Computed values

crystal	system	method	remark	net magnetic moment (spin only) in charge state +2 [μ_B]	shortest bond length of the N atom, to O, charge state +2 [Å]	IAO-based partial atomic charge on N at total charge +2 [e]	Hirshfeld spin moment of the N atom carrying the most spin, charge state +2 [μ_B]
O vacancy with added N near the amorphous HfO2/amorphous In2O3 interface	a-In2O3 side of interface 1, d = 2.4 Å	hybrid DFT (HSE06)	one site in one model	1	1.344	-0.33	0.55